## HfZrMoZn (P4mm)
r²SCAN results
remark: metallic, and in good metals electrons carry most of the heat
κe (Wiedemann–Franz, 300 K): 24 W/(m·K)
B/G ratio: 3.07
longitudinal elastic wave velocity (vl): 4.33 km/s
transverse wave speed cT: 2.06 km/s
mean sound speed: 2.32 km/s
Debye temperature: 261 K
lower limit of lattice thermal conductivity: 0.67 W/(m·K)

## V3Zn (Cmmm)
r²SCAN results
remark: metallic, and in good metals electrons carry most of the heat
κe (Wiedemann–Franz, 300 K): 26 W/(m·K)
B/G ratio: 2.61
longitudinal elastic wave velocity (vl): 5.26 km/s
transverse wave speed cT: 2.65 km/s
mean sound speed: 2.97 km/s
Debye temperature: 372 K
lower limit of lattice thermal conductivity: 1.0 W/(m·K)

## HfI3 (P63/mcm)
r2SCAN+rVV10 results
remark: metallic, and in good metals electrons carry most of the heat
PBEsol+SOC carrier thermal conductivity LσT at 300 K: 4.7 W/(m·K)
B/G ratio: 1.29
longitudinal elastic wave velocity (vl): 2.27 km/s
transverse wave speed cT: 1.40 km/s
mean sound speed: 1.54 km/s
Debye temperature: 138 K
lower limit of lattice thermal conductivity: 0.25 W/(m·K)

## BaCaZn2Ga2 (P-3m1)
r²SCAN results
remark: metallic, and in good metals electrons carry most of the heat
κe (Wiedemann–Franz, 300 K): 21 W/(m·K)
B/G ratio: 1.38
longitudinal elastic wave velocity (vl): 4.20 km/s
transverse wave speed cT: 2.55 km/s
mean sound speed: 2.81 km/s
Debye temperature: 289 K
lower limit of lattice thermal conductivity: 0.62 W/(m·K)